Q: What does GGA-PBEsol give for ordered Si₀.₃₇₅Ge₀.₆₂₅ (Pmm2, No. 25)?
A: The formation energy is 0.01 eV per atom.

Q: What does GGA-PBEsol give for Pb₃Mg₃S₅Se (P3m1, No. 156)?
A: The formation energy is -0.94 eV per atom.

Q: What does PET-OMat-S (machine-learned potential) give for SnW₃S₄Te₄ (P3m1, No. 156) (remark: doubtful: it includes the strain energy of another functional's geometry)?
A: The formation energy is -0.27 eV per atom.

Task: estimate the GGA-PBE result for strontium manganese boride (SrMn₆B₄) (P3̄m1, No. 164).
Answer: formation energy 0.10 eV per atom